formula & theory & remark & result \\
\hline
film of ScPd$_3$ (111) [Pm$\bar{3}$m] on Ta$_2$GaC (0001) [P6$_3$/mmc] & r2SCAN+rVV10 & - & ideal work of separation (W$_{sep}$) 4.62 J m⁻²; d$_{min}$ (film–substrate) 2.58 angstrom; CPD -0.464 eV \\
film of Pt (110) [Fm$\bar{3}$m] on Sc$_2$Te$_3$ (001) [Fddd] & r2SCAN+rVV10 & this method failed a lab check: work of separation & ideal work of separation (W$_{sep}$) 2.12 J m⁻² \\